Relaxed structures from a DFT study of gaseous CoCp(SMe2); name: (cyclopentadienyl)(dimethyl sulfide)cobalt

They can include metastable forms and fragments. An ion may have rearranged or come apart. Learned potentials proposed many of the starting structures.

The neutral form of CoCp(SMe2) (7 C, 1 Co, 11 H and 1 S atoms, triplet), relaxed in ωB97X-D3(BJ):
20
pbc="F F F"
Co 0.421 -0.94 -0.049
C 1.857 -1.013 1.557
C 1.244 0.27 1.61
C 1.509 0.935 0.374
C 2.284 0.065 -0.44
C 2.505 -1.15 0.289
H 1.851 -1.757 2.354
H 0.692 0.681 2.457
H 1.19 1.943 0.106
H 2.67 0.294 -1.434
H 3.112 -1.995 -0.035
C -2.099 -0.221 -2.024
S -1.77 -0.734 -0.331
C -2.19 0.784 0.529
H -1.84 -1.065 -2.679
H -1.475 0.644 -2.287
H -3.164 0.02 -2.15
H -3.249 1.032 0.366
H -1.539 1.601 0.189
H -2.009 0.606 1.596

The cation of CoCp(SMe2) (7 C, 1 Co, 11 H and 1 S atoms, charge +1, quartet), relaxed in ωB97X-D3(BJ):
20
pbc="F F F"
Co -0.315 0.735 0.461
C -1.781 -0.347 -0.853
C -1.94 1.059 -0.998
C -2.258 1.605 0.283
C -2.288 0.527 1.223
C -1.987 -0.678 0.515
H -1.534 -1.049 -1.651
H -1.845 1.624 -1.927
H -2.472 2.652 0.499
H -2.536 0.605 2.282
H -1.944 -1.68 0.946
C 1.878 -0.855 -1.381
S 1.866 0.487 -0.184
C 2.738 -0.244 1.211
H 1.322 -0.508 -2.262
H 2.919 -1.057 -1.665
H 1.407 -1.757 -0.967
H 2.25 -1.169 1.546
H 2.747 0.497 2.022
H 3.772 -0.448 0.903

The neutral form of Co(SMe2) (2 C, 1 Co, 6 H and 1 S atoms, quartet), relaxed in ωB97X-D3(BJ):
10
pbc="F F F"
Co 1.827 -0.214 -2.004
C -0.905 -1.032 -0.318
S 0.759 -0.65 0.252
C 0.527 1.06 0.764
H -1.608 -0.974 0.514
H -0.887 -2.05 -0.707
H -1.205 -0.351 -1.116
H 1.496 1.433 1.094
H 0.176 1.668 -0.071
H -0.181 1.11 1.592

The cation of Co(SMe2) (2 C, 1 Co, 6 H and 1 S atoms, charge +1, triplet), relaxed in ωB97X-D3(BJ):
10
pbc="F F F"
Co 0 1.373 -2.307
C -1.351 0.151 0.414
S -0.191 -0.351 -0.874
C 1.349 -0.441 0.061
H -1.04 1.082 0.887
H -2.33 0.269 -0.05
H -1.401 -0.649 1.152
H 1.245 -1.23 0.806
H 2.143 -0.711 -0.634
H 1.575 0.508 0.546

The anion of Co(SMe2) (2 C, 1 Co, 6 H and 1 S atoms, charge -1, quintet), relaxed in ωB97X-D3(BJ):
10
pbc="F F F"
Co 1.632 1.11 -0.359
C -0.195 -1.57 -0.552
S 1.561 -1.139 -0.744
C -0.072 1.584 0.666
H -0.563 -1.282 0.434
H -0.319 -2.651 -0.67
H -0.809 -1.069 -1.305
H -0.03 2.59 1.103
H -0.917 1.56 -0.04
H -0.289 0.866 1.468
